Simulation summary

Mg5Hf3 in P4/mmm, (110) surface, 11.0 Å film by MS0 => density of states within about 0.2 eV of the Fermi level 0.730 states/eV per atom
Mg<sub>2</sub>Pt<sub>3</sub>Sc<sub>2</sub> in #166 by r2SCAN+SOC => density of states within about 0.2 eV of the Fermi level 0.488 states/eV per atom
HfZrTaS6 in P312, sheet, 1 layer by rev-vdW-DF2 => density of states within about 0.2 eV of the Fermi level 0.432 states/eV per atom
Ga<sub>3</sub>Ge<sub>2</sub>RuY<sub>3</sub> in #189, (10-10) surface plane, 17.9 Å film by MS-PBEl => density of states within about 0.2 eV of the Fermi level 0.453 states/eV per atom
AuCu<sub>2</sub>In<sub>4</sub>, slab cut parallel to the (100) plane, about 11 Å thick (on the ordered crystal's own axes), with Sn for the outermost In by DFT (r2SCAN) => density of states within about 0.2 eV of the Fermi level 0.385 states/eV per atom
CuZr<sub>8</sub> in #139, (001) surface plane, 4.2 Å film by r2SCAN+D3(BJ) => density of states within about 0.2 eV of the Fermi level 0.984 states/eV per atom
IrRhW<sub>2</sub> in #139 by DFT (PBEsol) => density of states within about 0.2 eV of the Fermi level 0.444 states/eV per atom, mean Fermi velocity 7.386 10⁵ m/s, shear modulus (Hill average) 191.0 GPa, Young's modulus (Hill average) 483.4 GPa, elastic constant C11 494.8 GPa, elastic constant C12 308.3 GPa
GdHg in Pm-3m by hybrid DFT (HSE06) => density of states within about 0.2 eV of the Fermi level 0.556 states/eV per atom, spin polarisation near the Fermi level 17.77 %, largest spin moment on one atom 7.436 μB
Ca<sub>3</sub>Co<sub>4</sub>Ga<sub>2</sub> in #12 by r2SCAN+SOC => density of states within about 0.2 eV of the Fermi level 0.389 states/eV per atom, largest spin moment on one atom 1.409 μB, largest orbital moment on one atom, in size 0.060 μB
MoTa<sub>3</sub>W<sub>2</sub> in #65, (010) surface plane, 6.8 Å film by hybrid DFT (HSE06) => density of states within about 0.2 eV of the Fermi level 0.802 states/eV per atom
CuGaMg<sub>4</sub> in #15, (001) surface plane, 7.2 Å film by DFT (r2SCAN) => density of states within about 0.2 eV of the Fermi level 0.395 states/eV per atom
Ir<sub>2</sub>Rh in #141, (001) surface plane, 22.9 Å film by hybrid DFT (HSE06) => density of states within about 0.2 eV of the Fermi level 0.830 states/eV per atom
MgAu2Bi in P4/mmm, (110) surface, 4.8 Å film by hybrid DFT (HSE06) => density of states within about 0.2 eV of the Fermi level 0.379 states/eV per atom
Mo<sub>2</sub>Nb<sub>2</sub>Zr in #63 by HSE03 => density of states within about 0.2 eV of the Fermi level 1.013 states/eV per atom
Al<sub>3</sub>Rh in #194, (0001) surface plane, 7.7 Å film by r2SCAN+rVV10 => density of states within about 0.2 eV of the Fermi level 0.565 states/eV per atom
FeSn<sub>2</sub>Y<sub>6</sub> in #189, (10-10) surface plane, 7.0 Å film by PBEsol+SOC => density of states within about 0.2 eV of the Fermi level 1.101 states/eV per atom, largest spin moment on one atom 0.002 μB